Calculated properties

Q: What does DFT-HSE06 give for orthorhombic Ni4ZnO5 [Immm] (remark: not the ground state)?
A: The magnetization M is 0.80 μB/atom.

Task: estimate the DFT-r2SCAN result for orthorhombic NiAlO4 [Pmmm].
Answer: magnetization M 0.19 μB/atom

Q: What does DFT-r2SCAN give for tetragonal Cs2NiBr5 [I4mm]?
A: The magnetization M is 0.12 μB/atom.

Q: What does EV93 give for rhombohedral FeCuAs2O6 [R3]?
A: The magnetization M is 0.30 μB/atom.

Task: estimate the DFT-r2SCAN result for the (100) surface of Rh4Co [C2/m] (11.4 Å film).
Answer: magnetization M 0.75 μB/atom

Task: estimate the DFT-PBEsol result for K2MnI5Cl [I4mm].
Answer: magnetization M 0.34 μB/atom

Q: What does DFT-PBEsol give for the (10-10) facet of trigonal Sc3Ir2Co [P-3m1] (3.9 Å thick film)?
A: The magnetization M is 0.00 μB/atom.

Task: estimate the DFT-r2SCAN result for the (110) surface of CrNiN2 [I-42d] (4.5 Å film) (remark: doubtful).
Answer: magnetization M 0.08 μB/atom

Task: estimate the DFT-PBEsol result for the (100) surface of Nb2MnSi2 [P4/mbm] (12.6 Å film) (remark: not the ground state).
Answer: magnetization M 0.39 μB/atom

Task: estimate the DFT-PBEsol result for the (1 0 0) facet of monoclinic Ni5Ge [C2/m] (3.7 Å thick film).
Answer: magnetization M 0.35 μB/atom

Task: estimate the rev-vdW-DF2 result for a sheet of tolbachite (CuCl2) [C2/m] (2 layers).
Answer: magnetization M 0.31 μB/atom

Q: What does DFT-r2SCAN give for monoclinic AgRh3Ni4Pt [Cm]?
A: The magnetization M is 0.76 μB/atom.